[r²SCAN] TmRh4Ge2 (space group Pnma): product of resistivity and electron mean free path along the least favourable axis = 59.0 ×10⁻¹⁶ Ω m²
[r²SCAN] Y3Ir4Sn4 (space group Immm): product of resistivity and electron mean free path along the least favourable axis = 47.1 ×10⁻¹⁶ Ω m²
[r²SCAN] Ag2Ga2Al3 (space group P-1): product of resistivity and electron mean free path along the least favourable axis = 11.6 ×10⁻¹⁶ Ω m²
[r²SCAN] Ni2RuAl3 (space group P4/mmm): product of resistivity and electron mean free path along the least favourable axis = 26.0 ×10⁻¹⁶ Ω m²
[r²SCAN] BaIn2Sn (space group P21/m): product of resistivity and electron mean free path along the least favourable axis = 77.4 ×10⁻¹⁶ Ω m²
[r²SCAN] ScNi2RuB (space group P4/mmm): product of resistivity and electron mean free path along the least favourable axis = 90.4 ×10⁻¹⁶ Ω m²
[r²SCAN] Y2NiPt3In2 (space group P3m1): product of resistivity and electron mean free path along the least favourable axis = 19.6 ×10⁻¹⁶ Ω m²
[r²SCAN] Ti3MoRh2 (space group P4/mmm): product of resistivity and electron mean free path along the least favourable axis = 20.9 ×10⁻¹⁶ Ω m²
[r²SCAN] ScPd6Al (space group P4/mmm): product of resistivity and electron mean free path along the least favourable axis = 12.8 ×10⁻¹⁶ Ω m²
[r²SCAN] DyCoC (space group P42/mmc): product of resistivity and electron mean free path along the least favourable axis = 117 ×10⁻¹⁶ Ω m²
[r²SCAN] Y6Zn5Sn (space group Immm): product of resistivity and electron mean free path along the least favourable axis = 25.1 ×10⁻¹⁶ Ω m²
[r²SCAN] Sc3Ni2Al7 (space group R-3m): product of resistivity and electron mean free path along the least favourable axis = 27.3 ×10⁻¹⁶ Ω m²
[r2SCAN+rVV10] Y2RhBi (space group P21/m): product of resistivity and electron mean free path along the least favourable axis = 149 ×10⁻¹⁶ Ω m²
[r²SCAN] Mg2Rh5PtB2 (space group P4/mbm): product of resistivity and electron mean free path along the least favourable axis = 21.5 ×10⁻¹⁶ Ω m²
[r²SCAN] ordered W0.25Mo0.75 (space group R-3m): product of resistivity and electron mean free path along the least favourable axis = 7.15 ×10⁻¹⁶ Ω m²
[r²SCAN] La5AuGa4 (space group P4/mmm): product of resistivity and electron mean free path along the least favourable axis = 34.0 ×10⁻¹⁶ Ω m²